Calculated properties

Task: estimate the an independent-particle absorption spectrum (r²SCAN, shifted to HSE06's gap) result for B2S3 in Cm.
Answer: Δn at 589 nm 0.623, refractive index at 589 nm 2.08 and calculated energy of the absorption threshold above the fundamental gap 0.13 eV

Q: What does an independent-particle absorption spectrum (r²SCAN+rVV10, shifted to HSE06's gap) give for Cs3OBr in P6_3/mmc?
A: The Δn at 589 nm is 0.024, the refractive index at 589 nm is 1.86 and the calculated energy of the absorption threshold above the fundamental gap is 0.22 eV.

Q: What does an independent-particle absorption spectrum (r²SCAN+rVV10, shifted to HSE06's gap) give for NaCuS in P-6m2?
A: The Δn at 589 nm is 0.557, the refractive index at 589 nm is 2.54 and the calculated energy of the absorption threshold above the fundamental gap is 0.15 eV.

Q: What does an independent-particle absorption spectrum (r²SCAN+rVV10, shifted to HSE06's gap) give for SiC in P6_3/mmc?
A: The Δn at 589 nm is 1.111, the refractive index at 589 nm is 3.15 and the calculated energy of the absorption threshold above the fundamental gap is 0.13 eV.
In experiments on SiC (6H, P63mc), the refractive index is 2.53 (at 2431 nm, interference). In experiments on SiC (moissanite, P63mc), the size of the birefringence is 0.043 (synthetic).

Q: What does an independent-particle absorption spectrum (r²SCAN, shifted to HSE06's gap) give for Sr3WN4 in P-421c?
A: The Δn at 589 nm is 0.058, the refractive index at 589 nm is 2.43 and the calculated energy of the absorption threshold above the fundamental gap is 0.18 eV.

Q: What does an independent-particle absorption spectrum (r²SCAN+rVV10, shifted to HSE06's gap) give for Ag2TiOF4 in Pnma?
A: The Δn at 589 nm is 0.117, the refractive index at 589 nm is 1.93 and the calculated energy of the absorption threshold above the fundamental gap is 0.10 eV.

Task: estimate the an independent-particle absorption spectrum (r²SCAN, shifted to HSE06's gap) result for CsCdScSe3 in Cmcm.
Answer: Δn at 589 nm 0.272, refractive index at 589 nm 2.56 and calculated energy of the absorption threshold above the fundamental gap 0.07 eV

Q: What does an independent-particle absorption spectrum (r²SCAN, shifted to HSE06's gap) give for LiTi6Nb3O20 in Cmm2?
A: The Δn at 589 nm is 0.218, the refractive index at 589 nm is 2.48 and the calculated energy of the absorption threshold above the fundamental gap is 0.56 eV.

Q: What does an independent-particle absorption spectrum (r²SCAN+rVV10, shifted to HSE06's gap) give for NbOBrCl in C2?
A: The Δn at 589 nm is 0.688, the refractive index at 589 nm is 2.53 and the calculated energy of the absorption threshold above the fundamental gap is 0.27 eV.

Q: What does an independent-particle absorption spectrum (r²SCAN, shifted to HSE06's gap) give for LiYS2 in R-3m?
A: The Δn at 589 nm is 0.102, the refractive index at 589 nm is 2.41 and the calculated energy of the absorption threshold above the fundamental gap is 1.11 eV.

Task: estimate the an independent-particle absorption spectrum (r²SCAN+rVV10, shifted to HSE06's gap) result for Cs2Ni3S4 in Fmmm.
Answer: Δn at 589 nm 0.200, refractive index at 589 nm 2.58 and calculated energy of the absorption threshold above the fundamental gap 0.41 eV

Q: What does an independent-particle absorption spectrum (r²SCAN, shifted to HSE06's gap) give for orthorhombic SiP2 in Pnma?
A: The Δn at 589 nm is 0.382, the refractive index at 589 nm is 3.15 and the calculated energy of the absorption threshold above the fundamental gap is 0.26 eV.

Task: estimate the an independent-particle absorption spectrum (r²SCAN+rVV10, shifted to HSE06's gap) result for NbOBr2 in C2.
Answer: Δn at 589 nm 0.649, refractive index at 589 nm 2.60 and calculated energy of the absorption threshold above the fundamental gap 0.33 eV

Q: What does r²SCAN+rVV10 give for Ge3SbTe4I in P3m1 (gap: own, wavelength: 589, thickness: 500)?
A: The Δn at 589 nm is 0.440.

Q: What does an independent-particle absorption spectrum (r²SCAN+rVV10, shifted to HSE06's gap) give for KCuS in P6_3/mmc?
A: The Δn at 589 nm is 0.512, the refractive index at 589 nm is 2.43 and the calculated energy of the absorption threshold above the fundamental gap is 0.01 eV.

Q: What does an independent-particle absorption spectrum (r²SCAN, shifted to HSE06's gap) give for Ba3CaMoO7 in P21?
A: The Δn at 589 nm is 0.026, the refractive index at 589 nm is 2.15 and the calculated energy of the absorption threshold above the fundamental gap is 0.25 eV.

Q: What does an independent-particle absorption spectrum (r²SCAN, shifted to HSE06's gap) give for In2(BF4)F in P-1?
A: The Δn at 589 nm is 0.133, the refractive index at 589 nm is 1.96 and the calculated energy of the absorption threshold above the fundamental gap is 0.17 eV.

Task: estimate the an independent-particle absorption spectrum (r²SCAN, shifted to HSE06's gap) result for SrHgS2 in R-3m.
Answer: Δn at 589 nm 0.584, refractive index at 589 nm 2.09 and calculated energy of the absorption threshold above the fundamental gap 0.64 eV

Task: estimate the an independent-particle absorption spectrum (r²SCAN+rVV10, shifted to HSE06's gap) result for Ruddlesden-Popper Ba2SnO4 in I4/mmm.
Answer: Δn at 589 nm 0.044, refractive index at 589 nm 1.99 and calculated energy of the absorption threshold above the fundamental gap 0.39 eV

Q: What does an independent-particle absorption spectrum (r²SCAN, shifted to HSE06's gap) give for RbBrF6 in R-3m?
A: The Δn at 589 nm is 0.015, the refractive index at 589 nm is 1.74 and the calculated energy of the absorption threshold above the fundamental gap is 0.04 eV.

Q: What does an independent-particle absorption spectrum (r²SCAN, shifted to HSE06's gap) give for Hg6(PF6)Te4F3 in I4/m?
A: The Δn at 589 nm is 0.030, the refractive index at 589 nm is 2.41 and the calculated energy of the absorption threshold above the fundamental gap is 0.40 eV.

Q: What does an independent-particle absorption spectrum (r²SCAN, shifted to HSE06's gap) give for CaZnTi2O6 in P4_2mc?
A: The Δn at 589 nm is 0.031, the refractive index at 589 nm is 2.38 and the calculated energy of the absorption threshold above the fundamental gap is 0.34 eV.

Task: estimate the an independent-particle absorption spectrum (r²SCAN+rVV10, shifted to HSE06's gap) result for SnC2O4 in C2/c.
Answer: Δn at 589 nm 0.146, refractive index at 589 nm 1.90 and calculated energy of the absorption threshold above the fundamental gap 0.02 eV

Task: estimate the an independent-particle absorption spectrum (r²SCAN, shifted to HSE06's gap) result for HgTiO3 in R3c.
Answer: Δn at 589 nm 0.189, refractive index at 589 nm 2.64 and calculated energy of the absorption threshold above the fundamental gap 0.76 eV